First-principles data

Crystal & Space group & Theory & Mean Ge-site bond distance (CN = 4) [angstrom] \\
\hline
GeSi3 & C2/m & r2SCAN & 2.404 \\
ordered BeGeP₁.₅Sb₀.₅ & #5 & r2SCAN & 2.409 \\
GeO₂ & #9 & r2SCAN & 1.742 \\
ordered GeS₀.₅Se₀.₅Te & #5 & PBEsol & 2.470 \\
CuGe2As3 & Cc & r2SCAN & 2.466 \\
MgGeO₃ & #12 & r2SCAN & 1.771 \\
In₂ZnGeN₄ & #6 & r2SCAN & 1.923 \\